Simulation summary

## Cs3TeO3F3 (space group R3)
SevenNet-l3i5 (machine-learned potential) results
K0: 28 GPa

## CaIrRuSn2 (space group I-4m2)
PBEsol results
K0: 102 GPa

## Ti2NiAl9 (space group P-1)
PBEsol results
K0: 103 GPa

## Hf2NbVN2 (space group Pm)
SevenNet-l3i5 (machine-learned potential) results
K0: 224 GPa

## TaNb2Pt3Al6 (space group Cmmm)
PET-OMat-S (machine-learned potential) results
K0: 159 GPa

## NiY2GeO6 (space group R-3)
PET-OMat-S (machine-learned potential) results
K0: 130 GPa

## WSiC2 (space group P63mc)
PBEsol results
K0: 235 GPa

## PtBr2ClI (space group C2/m)
r2SCAN+D3(BJ) results
K0: 26 GPa

## lithium hexafluoroniobate (space group Fm-3m)
PBEsol results
K0: 35 GPa

## Cd6Si2N (space group Fm-3m)
PBEsol results
K0: 79 GPa

## Ba2IrNiO6 (space group Fm-3m)
r2SCAN results
K0: 144 GPa

## potassium yttrium tetrafluoride (space group P4/mmm)
PBEsol results
K0: 69 GPa

## Mo4ZnSiC2 (space group P-6m2)
PBEsol results
K0: 217 GPa

## Fe3CoPd2 (space group P4/mmm)
r2SCAN results
K0: 181 GPa

## Y4Te3 (space group R-3m)
r2SCAN results
K0: 58 GPa

## Y3PBi2 (space group P-3m1)
MACE-MPA-0 (machine-learned potential) results
K0: 60 GPa

## Cs2Rb2K3NaS4 (space group Fmm2)
MACE-MPA-0+D3(BJ) (machine-learned potential) results
K0: 19 GPa

## PbGe2Te3 (space group Cm)
r2SCAN results
K0: 28 GPa

## Mo6CuAl (space group Pm-3)
PET-MAD-S 1.6 (machine-learned potential) results
K0: 195 GPa

## RbAgAlF6 (space group C2)
PBEsol results
K0: 31 GPa

## In3GaAl2As6 (space group P3m1)
PBEsol results
K0: 62 GPa

## MoIrGeSi (space group Cmmm)
SevenNet-l3i5 (machine-learned potential) results
K0: 227 GPa

## InAl2NP2 (space group P3m1)
PET-OMat-S (machine-learned potential) results
K0: 88 GPa

## In4SbAs3 (space group Pm-3m)
r2SCAN results
K0: 67 GPa